At the DFT-r2SCAN level, a 2D sheet of indium monotelluride shows an electron affinity of 3.65 eV.